Calculated properties

Co3YB2 (P6/mmm), same cell size and shape as ScCo3B2 | HSE12s | mean density of states in a window of roughly ±0.2 eV centred on EF 0.169 states/eV per atom | degree of spin polarisation around EF -0.72 % | largest atomic spin magnetic moment 0.491 μB
Pt5W (R32) | GGA-PBEsol | mean density of states in a window of roughly ±0.2 eV centred on EF 0.885 states/eV per atom | Hill shear modulus 95.52 GPa | Hill-averaged Young's modulus 259.8 GPa | stiffness matrix element C11 457.8 GPa | stiffness matrix element C12 239.6 GPa | stiffness matrix element C13 227.3 GPa
AlGa3N3As (Pm), under biaxial strain of -1.2% in the (001) plane | GGA-PBEsol | mean density of states in a window of roughly ±0.2 eV centred on EF 0.068 states/eV per atom | energy difference ΔE with respect to the unstrained lattice 3.235 meV atom⁻¹ | mean in-plane stress (negative in compression) -3.188 GPa
Pt2Se3Te (P3m1) | r²SCAN+rVV10 | mean density of states in a window of roughly ±0.2 eV centred on EF 0.256 states/eV per atom
GeSn (Pmma), same cell size and shape as SiSn | TPSS | mean density of states in a window of roughly ±0.2 eV centred on EF 0.070 states/eV per atom
Al6CuRh (Cmmm) | GGA-PBEsol | mean density of states in a window of roughly ±0.2 eV centred on EF 0.385 states/eV per atom | Hill shear modulus 39.98 GPa | Hill-averaged Young's modulus 106.8 GPa | VRH Poisson's ratio 0.335 | speed of sound (longitudinal, polycrystalline) 5.915 km/s | transverse acoustic velocity vT in polycrystalline form 2.944 km/s
ZnNb2Hf2 (I4/mmm) | GGA-PBEsol | mean density of states in a window of roughly ±0.2 eV centred on EF 0.990 states/eV per atom | Hill shear modulus 52.41 GPa | Hill-averaged Young's modulus 139.2 GPa | stiffness matrix element C11 204.1 GPa | stiffness matrix element C12 105.0 GPa | stiffness matrix element C13 106.9 GPa
MoHf2N3 (Immm) | HSE | mean density of states in a window of roughly ±0.2 eV centred on EF 0.278 states/eV per atom
Co4Fe (I4/m) | GGA-PBEsol | mean density of states in a window of roughly ±0.2 eV centred on EF 1.018 states/eV per atom | degree of spin polarisation around EF -65.23 % | largest atomic spin magnetic moment 2.526 μB
LaMg2As2 (P-3m1) | DFT-LDA | mean density of states in a window of roughly ±0.2 eV centred on EF 0.371 states/eV per atom
Zn2Ta (Immm), same cell size and shape as TaPd2 | r²SCAN | mean density of states in a window of roughly ±0.2 eV centred on EF 0.865 states/eV per atom | ⟨vF⟩ 3.379 10⁵ m/s | direction-averaged ωp 4.833 eV | orientation-averaged ρλ product 8.759 10⁻¹⁶ Ω m²
Y2TeS (R-3m) | r²SCAN | mean density of states in a window of roughly ±0.2 eV centred on EF 0.332 states/eV per atom | ⟨vF⟩ 3.775 10⁵ m/s | direction-averaged ωp 2.224 eV | in-plane Drude plasma frequency 2.591 eV | orientation-averaged ρλ product 47.40 10⁻¹⁶ Ω m² | in-plane ρλ product 35.55 10⁻¹⁶ Ω m²